KClF6 [R-3m]; DSH; theoretical min. direct gap 7.149 eV
S [P2_1/c], at 1.5 GPa; HSE06+D3; theoretical min. direct gap 3.340 eV
CuAlF4 [P-43m], at 4 GPa; DFT-LDA; theoretical min. direct gap 0.636 eV
InAl4PSb4 [I-4], at 1.5 GPa; evGW0@r2SCAN; theoretical min. direct gap 2.099 eV